Simulation summary

Compound & Symmetry & Functional & Wavenumber of the lowest-lying optical phonon at the Brillouin zone centre (negative if imaginary) [1/cm] \\
\hline
HgPbSe2 & P3m1 & DFT-PBE & 13.07 \\